First-principles data

## gas-phase dissociative electron attachment e⁻ + Cu(NMe2)2 → Cu(NMe2)⁻ + NMe2
r2SCAN-D4//ωB97X-D3(BJ) results
remark: not checked against measurements
thermochemical threshold energy at 0 K: 2.03 eV

## gas-phase dissociative electron attachment e⁻ + ZnMe(OSiH3) → ZnMe + SiH3O⁻
PBE0-D3(BJ)//ωB97X-D3(BJ) results
remark: not checked against measurements
thermochemical threshold energy at 0 K: 1.43 eV

## WO<sub>2</sub>Cl + Cl⁻ channel of DEA to gaseous WO<sub>2</sub>Cl<sub>2</sub>
B2GP-PLYP-D3(BJ)//ωB97X-D3(BJ) results
remark: not checked against measurements
thermochemical threshold energy at 0 K: 1.21 eV

## Cl atom elimination from ReOCl upon gas-phase electron capture to leave the ReO⁻ anion
CCSD(T)//ωB97X-D3(BJ) results
remark: not checked against measurements; some of this molecule's thresholds have a large triples correction
thermochemical threshold energy at 0 K: 3.10 eV

## gas-phase dissociative ionization e⁻ + BMe3(NMe3) → BMe3⁺ + NMe3 + 2 e⁻
r2SCAN-D4//ωB97X-D3(BJ) results
remark: not checked against measurements
thermochemical threshold energy at 0 K: 10.07 eV

## gas-phase dissociative electron attachment e⁻ + Cu(acac)(C2H4) → Cu(acac)⁻ + C2H4, acac: acetylacetonato
r2SCAN-D4//ωB97X-D3(BJ) results
remark: not checked against measurements
thermochemical threshold energy at 0 K: 1.50 eV

## F atom elimination from MoOF<sub>4</sub> upon gas-phase electron capture to leave the MoOF<sub>3</sub>⁻ anion
ωB97M-V//ωB97X-D3(BJ) results
remark: not checked against measurements
thermochemical threshold energy at 0 K: 1.87 eV

## dissociative (e,2e) reaction of gas-phase AlClBr leading to neutral AlCl and the Br⁺ ion
CCSD(T)//ωB97X-D3(BJ) results
remark: not checked against measurements
thermochemical threshold energy at 0 K: 13.94 eV

## reaction SeOCl<sub>2</sub>(g) + e⁻ → SeOCl⁺(g) + Cl⁻(g) + e⁻
B2GP-PLYP-D3(BJ)//ωB97X-D3(BJ) results
remark: not checked against measurements
thermochemical threshold energy at 0 K: 8.08 eV

## the gas-phase ion-pair formation e⁻ + B(NH2) → B⁺ + NH2⁻ + e⁻
r2SCAN-D4//ωB97X-D3(BJ) results
remark: not checked against measurements
thermochemical threshold energy at 0 K: 13.66 eV

## gas-phase dissociative ionization e⁻ + RuMe(CO)2 → Ru(CO)2⁺ + CH3 + 2 e⁻
PBE0-D3(BJ)//ωB97X-D3(BJ) results
remark: not checked against measurements
thermochemical threshold energy at 0 K: 9.68 eV

## gas-phase DEA pathway of IrO(OH)<sub>2</sub> with IrO(OH)⁻ as the ionic fragment and OH as the neutral fragment
ωB97M-V//ωB97X-D3(BJ) results
remark: not checked against measurements
thermochemical threshold energy at 0 K: 0.99 eV

## gas-phase electron–CuHF collision process yielding the CuF⁺ fragment ion, a neutral H atom and 2 free electrons
ωB97M-V//ωB97X-D3(BJ) results
remark: not checked against measurements
thermochemical threshold energy at 0 K: 12.25 eV

## gas-phase dissociative electron attachment e⁻ + TiMeCl → TiCl⁻ + CH3
ωB97M-V//ωB97X-D3(BJ) results
remark: not checked against measurements
thermochemical threshold energy at 0 K: 1.59 eV

## gas-phase dissociative ionization e⁻ + GaHEt → GaH + C2H5⁺ + 2 e⁻
ωB97M-V//ωB97X-D3(BJ) results
remark: not checked against measurements
thermochemical threshold energy at 0 K: 9.21 eV

## gas-phase dissociative electron attachment e⁻ + TaF5(SMe2) → TaF4(SMe2) + F⁻
PBE0-D3(BJ)//ωB97X-D3(BJ) results
remark: not checked against measurements
thermochemical threshold energy at 0 K: 2.86 eV

## dissociative (e,2e) reaction of gas-phase SnFCl<sub>2</sub> leading to neutral SnFCl and the Cl⁺ ion
B2GP-PLYP-D3(BJ)//ωB97X-D3(BJ) results
remark: not checked against measurements
thermochemical threshold energy at 0 K: 14.50 eV

## gas-phase electron–PbF<sub>2</sub> collision process yielding the PbF⁺ fragment ion, a neutral F atom and 2 free electrons
PBE0-D3(BJ)//ωB97X-D3(BJ) results
remark: not checked against measurements
thermochemical threshold energy at 0 K: 11.89 eV

## H atom elimination from GaHI upon gas-phase electron capture to leave the GaI⁻ anion
ωB97M-V//ωB97X-D3(BJ) results
remark: not checked against measurements
thermochemical threshold energy at 0 K: 0.54 eV

## gas-phase dissociative ionization e⁻ + TiCl(OMe)2 → Ti(OMe)2⁺ + Cl + 2 e⁻
B2GP-PLYP-D3(BJ)//ωB97X-D3(BJ) results
remark: not checked against measurements
thermochemical threshold energy at 0 K: 11.23 eV

## gas-phase dissociative electron attachment e⁻ + Mg(NHMe)2 → Mg(NHMe) + NHMe⁻
CCSD(T)//ωB97X-D3(BJ) results
remark: not checked against measurements
thermochemical threshold energy at 0 K: 2.80 eV

## gas-phase dissociative ionization e⁻ + Si(vinyl)Cl2 → SiCl2⁺ + C2H3 + 2 e⁻
B2GP-PLYP-D3(BJ)//ωB97X-D3(BJ) results
remark: not checked against measurements
thermochemical threshold energy at 0 K: 11.93 eV

## gas-phase ion-pair formation e⁻ + MgCl(NMe2) → Mg(NMe2)⁺ + Cl⁻ + e⁻
ωB97M-V//ωB97X-D3(BJ) results
remark: not checked against measurements; a ground state's spin is unsure
thermochemical threshold energy at 0 K: 8.16 eV

## reaction SnCl(NH<sub>2</sub>)<sub>3</sub>(g) + e⁻ → Sn(NH<sub>2</sub>)<sub>3</sub>⁺(g) + Cl⁻(g) + e⁻
CCSD(T)//ωB97X-D3(BJ) results
remark: not checked against measurements; a structure keeps a stray imaginary mode
thermochemical threshold energy at 0 K: 7.02 eV